NbVO5 (Cc) | r²SCAN | maximum electromechanical coupling coefficient k_t² 26.3 % | maximum longitudinal piezoelectric strain coefficient 23.3 pC/N | e$_{33}$,max 2.85 C m⁻² | maximum effective transverse piezoelectric coefficient e$_{31}$,f 0.94 C m⁻² | piezoelectric voltage coefficient g$_{33}$ along the direction of its maximum 98.4 mV m/N | largest ratio of the squared effective piezoelectric coefficient e$_{31}$,f to the absolute permittivity 3.8 GPa